When thorium molybdate (ThMo2O8) (P-3m1) is calculated with r2SCAN (remark: with a line 75% as strong at 986 cm⁻¹), the phonon frequency ω of the strongest Raman-active mode with 700 < ω < 1400 cm⁻¹ is 734 cm^-1.